DFT results

| Crystal | System | Functional | Remark | Result |
|---|---|---|---|---|
| interstitial hydrogen in amorphous SnO2 | mean over sites | DD-PBE0 | a learned potential made the glass; leaves out levels buried in the valence band, so may be too shallow | occupied KS level of H measured from the conduction-band minimum, q = -1 -2.29 eV |
| aqueous deprotonation with ligand loss [La(C3H2O4)(H2O)8]⁺ → [La(C3H2O4)(OH)(H2O)6] + H2O + H⁺ | ligand, in any protonation state: malonate | ωB97M-V/SMD//B3LYP-D4 with no outer waters and a literature proton hydration energy | this method missed its lab check; the method's mean absolute error on like measurements is 4.1 log units | −log Ka at 25 °C 10.9; standard Gibbs energy of reaction (ΔrG°) at 25 °C 62.4 kJ/mol |